DFT results

formula; symmetry; theory; formation energy from the elements [eV/atom]
monoclinic NpPdCd2O6; C2/m; DFT (r2SCAN); -1.83